With r2SCAN linear response, we obtain for NaOsO3 (Pnma) (transition: Néel) a Curie-Weiss temperature by linear response of -626 K, a magnon bandwidth by linear response of 228 meV and a magnon speed by linear response of 79.2 km/s.